dissociation of adsorbed Al(N(CH3)2)I into adsorbed AlI and N(CH3)2 on Al-terminated Al3Ta(110) by RPBE//rev-vdW-DF2 (remark: this method puts whole depositions too far uphill; the surface itself rearranges) → reaction energy relative to isolated adsorbed species, without coadsorbate interactions 0.59 eV
amorphous InGaZnO4 (cooled at 3 K/ps), metal with the most spin at an O vacancy (charge +1) by r2SCAN (remark: not checked against measurements; a learned potential made the glass; this method's Ga and In couplings were 30 to 70% too small in two measured radicals; the isotropic part lacks core polarization; such forms are almost never the stable ones; some sites may ionize in a larger cell) → isotropic ⁶⁹Ga hyperfine coupling (mean over 19 sites where that is Ga) 1754 MHz, isotropic ⁶⁹Ga hyperfine coupling (lowest of 19 sites where that is Ga) 542 MHz, isotropic ⁶⁹Ga hyperfine coupling (highest of 19 sites where that is Ga) 3026 MHz, scatter (1σ) of the isotropic ⁶⁹Ga hyperfine coupling (over 19 sites where that is Ga) 666 MHz
wurtzite Al0.75Sc0.25N(0001) film sandwiched between C-terminated TaC(111) electrodes under short-circuit conditions, film thickness 8 cation planes, less abundant cation ordered in zigzag chains, rock-salt-structured TaC strained in-plane to match the film, atomically sharp interfaces, single-domain state by PBEsol on r2SCAN+rVV10 geometries (remark: the same calculation in HSE06 missed its lab check) → electron injection barrier at the electrode from which the polarization points away 1.77 eV, electron Schottky barrier height with polarization pointing toward the interface 2.47 eV, hole barrier Φh at the interface with negative bound polarization charge 1.92 eV, p-type Schottky barrier with polarisation pointing towards the interface 1.22 eV
the reaction Al(CH3CH(CH2)CH3)(CH2CHCH2)* → Al(CH2CHCH2)* + CH3CH(CH2)CH3* on Al/Rh-terminated RhAl(110) by rev-vdW-DF2 → length of the breaking Al-C bond in the transition state 2.72 angstrom, ν‡ (magnitude of the imaginary frequency, fixed slab) 123 cm⁻¹, net Bader charge of the adsorbate at the transition state 0.40 e, ZPE correction to the forward barrier -0.06 eV